DFT results

With r²SCAN, we obtain for Ru substituting for Ni at the (101) twin boundary in MnP-type NiSi (0.99 solute atoms per nm²) (remark: a lower structure may exist; the solute's site lies off the boundary plane) a minimum Ru-Si internuclear distance of 2.31 Å, a minimum Ru-Ni internuclear distance of 2.66 Å, a Bader charge of the Ru solute of -1.14 e and a solute-induced expansion normal to the boundary (relative to the clean boundary) of 0.03 Å. With r²SCAN, we obtain for RuSi (space group Pm-3m) (in shear on (123) along [11-1], other stresses relaxed) (remark: past the first instability in r2SCAN) a shortest Ru–Si bond length at peak stress among bonds present in the unstrained crystal of 2.44 Å, a length of the longest original Ru–Si bond at the stress maximum of 2.97 Å, a shortest interatomic distance d(Ru–Ru) at the highest stress for pairs that were neighbours before straining of 2.83 Å, a max. Ru-Ru interatomic distance at max. stress (zero-strain neighbor list) of 3.14 Å, a shortest interatomic distance d(Si–Si) at the highest stress for pairs that were neighbours before straining of 2.83 Å and a max. Si-Si interatomic distance at max. stress (zero-strain neighbor list) of 3.14 Å.